Computed values

glassy Al0.55Si0.4B0.05O1.7 by r²SCAN+rVV10 (remark: a learned potential made the glass) → harmonic cV at 100 K 0.250 kJ/(kg K), harmonic cV at 150 K 0.413 kJ/(kg K), harmonic cV at 200 K 0.554 kJ/(kg K), harmonic cV at 250 K 0.672 kJ/(kg K), harmonic cV at 300 K 0.768 kJ/(kg K), harmonic cV at 400 K 0.910 kJ/(kg K)